crystal, symmetry, system, functional, ionisation energy [eV]
MoSrSiO5, "C2/c, no. 15", "(110) face, Sr-terminated, with O beneath, from the bulk band edges", r²SCAN+U, 1.91
TiZr3Ba4O12, "I4mm, no. 107", "(100) face, Zr3TiO8-terminated, with Ba4O4 beneath, from the bulk band edges", r2SCAN, 5.96